First-principles data

rev-vdW-DF2 run on InSnSb [R3m, no. 160], platinum-for-indium substitution (site 1 of 2), 1 in every 8 substituted (remark: doubtful: it includes the strain energy of another functional's geometry) finished: substitutional energy = 0.12 eV
r2SCAN run on Nb2Tl5S4Cl9 [Immm, no. 71], mercury-for-thallium substitution (6-fold site), 1 in every 10 substituted finished: substitutional energy = 2.00 eV
PBEsol run on SiC [P3m1, no. 156], bromine-for-carbon substitution (site 5 of 5), 1 in every 20 substituted finished: substitutional energy = 5.13 eV
LDA run on ScGa5Al2N8 [Cm, no. 8], silicon-for-gallium substitution (site 5 of 5), 1 in every 10 substituted (remark: doubtful: it includes the strain energy of another functional's geometry) finished: substitutional energy = 0.43 eV
PET-OMat-S (machine-learned potential) run on SrY3Zn4 [P4/mmm, no. 123], lanthanum-for-strontium substitution, 1 in every 4 substituted finished: substitutional energy = -0.43 eV
mBEEF run on ScIr2Ga4 [R-3m, no. 166], zinc-for-gallium substitution (10-fold site), 1 in every 16 substituted (remark: doubtful: it includes the strain energy of another functional's geometry) finished: substitutional energy = 0.56 eV
r2SCAN+rVV10 run on Fe2Zr3Si4 [C2/m, no. 12], titanium-for-zirconium substitution (13-fold site), 1 in every 9 substituted finished: substitutional energy = 0.38 eV
r2SCAN run on BaCa3Pd8 [P3m1, no. 156], yttrium-for-calcium substitution (next to 4 Ca and 12 Pd), 1 in every 9 substituted finished: substitutional energy = -0.35 eV